Computed values

crystal & system & method & remark & result \\
\hline
strontium- and zirconium-codoped wurtzite AlN, with 8.33% and 8.33% of cation sites occupied, respectively & fully relaxed, one Al40Sr4Zr4N48 SQS, lowest unconstrained polarization switching pathway found for 48 f.u. & HSE06 on r2SCAN+rVV10 geometries & - & theoretical bandgap energy (at the transition state) 3.15 eV \\
HfO2:Ca (Pca2₁, 6.25% cation-site substitution, 3.12% of O sites vacant for charge balance) & (111) thin film, +2% epitaxial strain, one Hf30Ca2O62 SQS supercell, lowest unconstrained path found for ferroelectric switching of 32 f.u. & HSE06 on r2SCAN+rVV10 geometries & - & theoretical bandgap energy (at the transition state) 5.24 eV \\
polar orthorhombic (Pca21) HfO2 with Sc on 6.25% of the cation sites and compensating vacancies on 1.56% of the O sites & (001) film at -1% biaxial strain, one quasi-random Hf30Sc2O63 cell, uniform polarization reversal through the tetragonal structure & HSE06 on r2SCAN+rVV10 geometries & - & theoretical bandgap energy (at the transition state) 5.71 eV \\
germanium-doped Hf0.75Zr0.25O2 in the polar Pca2_1 phase, Ge on 3.12% of cation sites & relaxed lattice parameters and positions (zero stress), one Hf23Zr8GeO64 SQS, no configurational averaging & HSE & not checked against measurements & theoretical bandgap energy (counting any defect levels) 5.71 eV \\
polar orthorhombic HfO2 (space group Pca2_1) with 6.25% of the cations replaced by Si and 6.25% by Ti & σ = 0, Hf28Si2Ti2O64 SQS (one configuration), homogeneous P reversal through Pbcm, O anions traversing the metal planes & HSE06 on r2SCAN+rVV10 geometries & the polar phase is strongly distorted & theoretical bandgap energy (at the transition state) 4.82 eV \\
aluminum- and chlorine-doped tetragonal Hf0.5Zr0.5O2 (space group P42/nmc) with Al on 6.25% of the cation sites and Cl on 3.12% of the anion sites & relaxed lattice parameters and positions (zero stress), one Hf15Zr15Al2O62Cl2 SQS, no configurational averaging & HSE06 on r2SCAN+rVV10 geometries & not checked against measurements & theoretical bandgap energy (counting any defect levels) 5.74 eV \\
B3-type AlN with cation-site occupancies of 12.5% Ga and 12.5% Gd & relaxed lattice parameters and positions (zero stress), one Al36Ga6Gd6N48 SQS, no configurational averaging & LDA & the same calculation in HSE06 missed its lab check; 4f levels left out & theoretical bandgap energy (counting any defect levels) 2.86 eV \\
non-polar orthorhombic Hf0.5Zr0.5O2 (space group Pbcn) doped with 6.25 cat.% Sn & polar-phase (001) in-plane lattice, ε_∥ = -2%, this phase in its lowest-energy epitaxial orientation, single quasirandom Hf15Zr15Sn2O64 supercell & HSE06 on r2SCAN+rVV10 geometries & not checked against measurements & theoretical bandgap energy (counting any defect levels) 5.97 eV \\
strontium- and germanium-codoped wurtzite AlN, with 4.17% and 4.17% of cation sites occupied, respectively & fully relaxed, one Al44Sr2Ge2N48 SQS, lowest unconstrained polarization switching pathway found for 48 f.u. & HSE06 on r2SCAN+rVV10 geometries & - & theoretical bandgap energy (at the transition state) 4.11 eV \\
HfO2:Sr (Pca2₁, 3.12% cation-site substitution, 1.56% of O sites vacant for charge balance) & biaxially strained (+2%) (001) film, single Hf31SrO63 SQS, coherent polarization reversal, O-crossing path through Pbcm (cation planes traversed) & HSE06 on r2SCAN+rVV10 geometries & - & theoretical bandgap energy (at the transition state) 4.67 eV \\
layered hexagonal (held flat) GaN with In on 8.33% of the cation sites & clamped to the wurtzite phase's (0001) plane at -3% biaxial strain, one quasi-random Ga44In4N48 cell & r²SCAN & the same calculation in HSE06 missed its lab check & theoretical bandgap energy (counting any defect levels) 1.67 eV \\
lanthanum- and hydrogen-doped tetragonal HfO2 (space group P42/nmc) with La on 6.25% of the cation sites and H on 3.12% of the anion sites & relaxed lattice parameters and positions (zero stress), one Hf30La2O62H2 SQS, no configurational averaging & r²SCAN & not checked against measurements; the tetragonal cell is distorted, and is tetragonal only on average & theoretical bandgap energy (counting any defect levels) 4.63 eV \\
polar orthorhombic Hf0.5Zr0.5O2 (space group Pca2_1) with 12.5% of the cations replaced by Sc and 6.25% by W & unstressed, one Hf13Zr13Sc4W2O64 SQS, uniform polarization inversion, polar → tetragonal → reversed polar & HSE06 on r2SCAN+rVV10 geometries & the tetragonal structure is distorted & theoretical bandgap energy (at the transition state) 4.03 eV \\
bilayer of boron phosphide on WSSe (S-W-Se from the bottom) in AbA Ca stacking & site order bottom to top, uppercase = anion, coherently strained layers & HSE06 on r2SCAN+rVV10 geometries & not checked against measurements & theoretical bandgap energy 1.16 eV \\
polar orthorhombic (Pca21) HfO2 with N on 3.12% of the anion sites and H on 3.12% of the anion sites & stress-free, Hf32O60N2H2 cell & r²SCAN & not checked against measurements & theoretical bandgap energy (counting any defect levels) 4.51 eV \\
polar orthorhombic (Pca21) ZrO2 with In on 6.25% of the cation sites and compensating vacancies on 1.56% of the O sites & (111) film at 0% biaxial strain, one quasi-random Zr30In2O63 cell & HSE06 on r2SCAN+rVV10 geometries & not checked against measurements & theoretical bandgap energy (counting any defect levels) 4.96 eV \\
cerium-doped ZrO2 in the polar Pca2_1 phase, Ce on 12.5% of cation sites & (111) thin film, 0% epitaxial strain, one Zr28Ce4O64 SQS supercell, lowest unconstrained path found for ferroelectric switching of 32 f.u. & HSE06 on r2SCAN+rVV10 geometries & - & theoretical bandgap energy (at the transition state) 3.93 eV \\
rock salt GaN with Be on 8.33% of the cation sites and Ge on 8.33% of the cation sites & stress-free, one quasi-random Ga40Be4Ge4N48 cell & HSE06 on r2SCAN+rVV10 geometries & this method missed its lab check & theoretical bandgap energy (counting any defect levels) 2.07 eV \\
bilayer of MoSiGeN4 (N-Ge-N-Mo-N-Si-N from the bottom) on WSi2N4 in AbBcBbA CbBaBbC stacking & site order bottom to top, uppercase = anion, coherently strained layers & rev-vdW-DF2 with spin-orbit coupling & not checked against measurements & theoretical bandgap energy 0.79 eV \\
non-polar orthorhombic (Pbcn) Hf0.5Zr0.5O2 with Se on 1.56% of the anion sites & relaxed lattice parameters and positions (zero stress), one Hf16Zr16O63Se SQS, no configurational averaging & HSE06 on r2SCAN+rVV10 geometries & not checked against measurements & theoretical bandgap energy (counting any defect levels) 4.73 eV \\
polar orthorhombic ZrO2 (space group Pca2₁) & on a (101) polar-phase template at -3% epitaxial strain, each phase in its own minimum-energy orientation & HSE06 on r2SCAN+rVV10 geometries & not checked against measurements & theoretical bandgap energy 5.52 eV \\
P21/c monoclinic phase of ZrO2 with Sc dopants on 12.5% of cation sites and Mo co-dopants on 6.25% & relaxed lattice parameters and positions (zero stress), one Zr26Sc4Mo2O64 SQS, no configurational averaging & GGA-PBEsol & not checked against measurements & theoretical bandgap energy (counting any defect levels) 1.77 eV \\
Hf0.5Zr0.5O2:Ba (Pca2₁, 6.25% cation-site substitution, 3.12% of O sites vacant for charge balance) & (001) thin film, +2% epitaxial strain, one Hf15Zr15Ba2O62 SQS supercell, lowest unconstrained path found for ferroelectric switching of 32 f.u. & HSE06 on r2SCAN+rVV10 geometries & - & theoretical bandgap energy (at the transition state) 5.55 eV \\
zinc blende BeO with Mg on 41.7% of the cation sites & stress-free, one quasi-random Be28Mg20O48 cell & r2SCAN+rVV10 & the same calculation in HSE06 missed its lab check & theoretical bandgap energy (counting any defect levels) 5.56 eV \\